| Compound | System | Theory | Remark | Result |
|---|---|---|---|---|
| bixbyite In₂O₃ | molybdenum on the indium site, In site with C2 symmetry, charge state +3 | r²SCAN | - | distance of the molybdenum atom from its nominal lattice position 0.08 Å |
| H-covered Ge(001)-2×1 | reaction SiH2(g) + H* → SiH3* (insertion in a surface bond) at a surface Sn atom next to Ge, 2.56 nm² cell | r²SCAN+rVV10 | - | length of the newly formed Si-Sn bond in the product 2.58 Å; length of the newly formed Si-H bond in the product 1.48 Å |
| second transition state in the aqueous cleavage of the Si-Si bond of Si(OH)3-SiH3 (a cluster model of silicon) by water | 4 further explicit waters, in pure water, associative path; at this point: Si-Si breaks and 2 H transfers | B3LYP-D4/C-PCM | - | Si(central)–Si(leaving) bond length 3.077 Å; absolute value of the imaginary frequency 130 cm⁻¹ |
| fcc Ag symmetric tilt Σ5 (310)/[001] GB with Te solute | 1.07 nm² per solute atom | RPBE | only its sign in r2SCAN was checked against measurements | free-surface minus interface segregation energy per solute atom (Rice-Wang, negative = embrittling), with the solute at its as-cleaved surface site -0.57 eV |
| loss of one H atom from adsorbed CH₃CH(CH₃)NH₂ to the surface, forming CH₃CH(CH₃)NH* and H*, on Si-terminated CoSi₂(111) | - | rev-vdW-DF2 | this method missed its lab check | reaction barrier measured from the adsorbed reactant 0.91 eV; energy of the activated complex relative to the reactant in the gas phase -0.34 eV |
| Co_5 cluster on monolayer WSe₂ | most favorable stacked or standing-up configuration | r²SCAN+rVV10 | - | minimum intra-cluster Co-Co bond length 2.24 Å; shortest distance to a surface Se atom 2.23 Å; q_B(cluster) 0.53 e; Σm_Hirshfeld over the cluster atoms (spin only) 9.3 Bohr magnetons; adhesion energy from a single-point free-cluster reference at the supported geometry (positive if bound) 2.58 eV |
| gas-phase dissociation MoO2Cl(NMe2) → MoO2Cl + NMe2 | - | ωB97M-V//ωB97X-D3(BJ) | not checked against measurements | bond dissociation energy at 0 K 3.54 eV |
| amorphous In-Ga-Zn oxide (In:Ga:Zn = 1:1:2) | In atom (with a share of the trapped electrons; neighbours O at 2.10, 2.14, 2.20 and 2.43 Å; nearest metal Zn at 2.76 Å; 3.35 Å from the defect) at an O vacancy holding one H (charge -1; as H on metal; the missing O was bonded to 1 In, 1 Ga and 2 Zn; nearest metals Zn at 1.9 Å, Zn at 1.9 Å, In at 2.5 Å, Ga at 2.9 Å and In at 3.4 Å) | HSE06 on r²SCAN geometries | such values missed their lab check, which had only other elements; a learned potential made the glass; it may ionize in a larger cell; metals trap two of the electrons, and in HSE06 such forms are almost never as stable as charge +1; includes a lasting rearrangement of the glass | ¹¹⁵In quadrupole coupling C_Q (eQV_zz/h) -282 MHz; asymmetry parameter of the nuclear quadrupole interaction 0.49 |
| surface reaction CH₂CHC_ads → CHCHC_ads + H_ads on TiN(100), N/Ti termination | - | r²SCAN+rVV10//rev-vdW-DF2 | the same calculation in rev-vdW-DF2 missed its lab check | reaction barrier measured from the adsorbed reactant 1.32 eV |
| surface reaction CH₃N(C)CH₃_ads → CH₃N(C)CH₂_ads + H_ads on CoAl(110), Al/Co termination | - | RPBE//rev-vdW-DF2 | not checked against measurements | ΔE_r (each adsorbed species calculated separately) 0.49 eV |
| wurtzite AlN with 4.17% B on the cation sublattice | (0001) film, ε_xx = ε_yy = +3%, single SQS cell (Al₄₆B₂N₄₈) | r²SCAN+rVV10 | - | average Bader charge per Al atom 2.50 e; average Bader charge per B atom 2.15 e; average Bader charge per N atom -2.48 e |
| HfO₂ (amorphous, bare surface) | reaction MoCl5 → MoCl4* + Cl* at a full inhibitor layer of butanethiol (bound by BuSH → C4H9S* + H*; 0.8 per nm²), 1.19 nm² surface unit cell, gas-phase pressure of 10 Pa | transition-state theory on optB88-vdW//r²SCAN+rVV10 | not checked against measurements; from a constrained structure, not a true saddle; its electronic state is in doubt; one patch of a glass that a learned potential made; the product can fall back, so it assumes a further step that takes 1 s; with estimated vibrations | log10 of the site-normalised net rate (s⁻¹) at 250 °C, parallel reactions not considered 2.6; log10 of the site-normalised net rate (s⁻¹) at 400 °C, parallel reactions not considered 2.0; log10 of the site-normalised net rate (s⁻¹) at 550 °C, parallel reactions not considered 1.6 |